DFT results

| compound | symmetry | case | functional | remark | a_iso(²⁷Al) [MHz] | ²⁷Al anisotropic hyperfine constant b (A∥ = a + 2b) [MHz] |
|---|---|---|---|---|---|---|
| α-aluminum(III) oxide | R3̄c | Cu in an interstitial position next to a N-on-O substitution, charge +1, spin 1/2, about C1 symmetry, nucleus: Al with 5 O at 1.87 to 1.98 Å and 1 N at 1.99 Å, 3.6 Å from the atom with the most spin | r2SCAN on HSE06 geometries | the isotropic part lacks core polarization | 17.8 | 2.24 |